PBEsol gives the (11-20) surface of CdZnS2 (space group R3m, no. 160) (film thickness 8.0 Å) a calculated energy band gap of 1.90 eV.

PBE gives the (010) surface of HfTiSi4 (space group Amm2, no. 38) (film thickness 5.4 Å) a N(E) within ~0.2 eV of EF of 0.817 states/eV per atom.

PBEsol predicts that the (010) surface of SnGeO4 (space group Cmmm, no. 65) (film thickness 6.6 Å) (remark: doubtful: it includes the strain energy of another functional's geometry) has an E_surf of 0.99 J/m².

PET-OMat-S (machine-learned potential) gives the (101) surface of RuSn2 (space group I4/mcm, no. 140) (film thickness 6.4 Å) an E_surf of 0.90 J/m².

r2SCAN gives the (0001) surface of trigonal tellurium (space group P3221, no. 154) (film thickness 15.9 Å) (remark: doubtful: it includes the strain energy of another functional's geometry) an E_surf of 0.45 J/m².

LDA predicts that neutral O in an interstitial position in HfZrS4 (space group P-3m1, no. 164) (+1.5% biaxial (0001) strain, 24-atom supercell, elemental reference states) (remark: doubtful: it includes the strain energy of another functional's geometry) has a formation enthalpy of -1.90 eV.

optB88-vdW gives a two-dimensional (2D) nanosheet of GeIn2Te4 (space group R-3m, no. 166) (1 layer thick) a N(E) within ~0.2 eV of EF of 0.236 states/eV per atom.

PBEsol predicts that a neutral missing F atom (next to 3 F, 2 Lu and 1 Y) in YLuF6 (space group P2/m, no. 10) (pure-element reservoirs, 32-atom supercell) has a formation enthalpy of 6.41 eV.

PBEsol gives the (001) surface of anti-rutile dititanium nitride (film thickness 7.6 Å) a vacuum work function of 3.22 eV.

PBE predicts that Zr2VN3 (space group P-3m1) has an E_f of -1.44 eV/atom.

PET-OMAD-S+D3(BJ) (machine-learned potential) predicts that Sb4Se3Te3 (space group C2/m, no. 12) has a min. optical phonon freq. at Γ (imag. as negative) of 39.13 cm^-1.

PBE+SOC predicts that a two-dimensional (2D) nanosheet of In3AlGa2Se4Te2 (remark: doubtful: it includes the strain energy of another functional's geometry) has a ΔE_mix vs. isostructural 2D In3Ga3Se4Te2 and 2D In3Al3Se4Te2 of -2.185 meV per atom.

PBE predicts that Sb substituting for Zn in NaYZnN2 (space group I4mm) (1 in 5) has a cell length a of 3.559 Å, a c lattice constant of 12.50 Å, an average bond length at the dopant site (2 nearest neighbors) of 2.043 Å and a ΔV/V (per-atom volumes) of 2.282 %.

PW91 predicts that LaYZr2O7 (space group Imma, no. 74) has a me* of 0.80 m_e.

HSE06@PBE gives the (010) surface of Na3AlGeSe (space group Ima2, no. 46) (film thickness 20.6 Å) an E_vac − E_CBM of 1.91 eV.

r2SCAN predicts that Se incorporated on the P sublattice in molybdenum monophosphide (space group P3m1, no. 156) (substitution level 1/18) has a N(E) within ~0.4 eV of EF of 0.383 states/eV per atom.

PET-OMAD-S (machine-learned potential) gives the (111) surface of cubic Ag2O (space group Pn-3m) (8.1 Å film) an E_surf of 0.56 J/m².

PBEsol predicts that Ge2SiC (space group P3m1) has a volume of 16.3 A^3/atom.

PBEsol predicts that Mo2SSe3 (space group Pmn21, no. 31) (remark: doubtful: it includes the strain energy of another functional's geometry) has an E_f of -0.78 eV/atom.

HSE06@PBE predicts that the (001) surface of Na4OBr2 (space group I4/mmm, no. 139) (film thickness 21.8 Å) (remark: doubtful: the cell may not be fully relaxed) has an ionization potential (IP) of 5.41 eV.

HSE06 gives a neutral missing P atom (next to 3 Ag and 6 Ca) in Ca3Ag3AsP2 (space group P3, no. 143) (27-atom host supercell) a max. atomic spin moment ms of 0.035 Bohr magnetons.

r2SCAN gives InGaAsBi (space group R3m, no. 160) a volume of 30.4 A^3/atom.

PET-MAD-S 1.6 (machine-learned potential) gives MgCd3S2Se2 (space group Cm) (remark: without LO-TO splitting) a highest Γ-point phonon frequency of 338 cm^-1.

MACE-MPA-0 (machine-learned potential) gives Ni2RhTe4 (space group C2/m) an E_f of -0.30 eV/atom.

PBEsol predicts that the (110) surface of cubic boron nitride (film thickness 9.0 Å) (remark: doubtful: it includes the strain energy of another functional's geometry) has an E_surf of 3.13 J/m².

PBEsol predicts that Mo2Co2NiSi4 (space group P3m1) has a N(E) within ~0.2 eV of EF of 0.488 states/eV per atom, a G_Hill of 56.94 GPa, an E_Hill of 156.2 GPa, a second-order elastic constant C11 of 268.9 GPa, a second-order elastic constant C12 of 179.3 GPa and a second-order elastic constant C13 of 149.7 GPa.

PBE predicts that the (010) surface of YSc4N5 (space group Immm, no. 71) (film thickness 9.2 Å) has an ionization potential (IP) of 3.39 eV.

BLYP gives the (100) surface of Li2Mg (space group Cmcm, no. 63) (film thickness 4.9 Å) a calculated energy band gap of 0.00 eV.

Experimentally, CdS (wurtzite, zincblende) has a density of 4.82 g/cm³ (300 K). r2SCAN gives cadmium monosulfide (space group P63/mmc, no. 194) a cell length a of 3.845 Å, a c lattice constant of 6.453 Å, a theoretical density of 5.807 g/cm³, a mean nearest-neighbour distance of 2.744 Å and a minimum interatomic distance of 2.744 Å.

PBEsol predicts that Cd2HgS2Te (space group P3m1, no. 156) has a bulk modulus B of 52 GPa.

PBE predicts that Ni incorporated on the Co sublattice in Mg2CoO4 (space group Fd-3m, no. 227) (substitution level 1/4) has a calculated largest spacing between adjacent energy levels near the Fermi level of 0.238 eV and a calculated energy gap between occupied and unoccupied states of 0.000 eV.

MACE-MPA-0 (machine-learned potential) predicts that the (11-20) surface of ZrWC2 (space group P-6m2, no. 187) (film thickness 4.6 Å) has an E_surf of 2.49 J/m².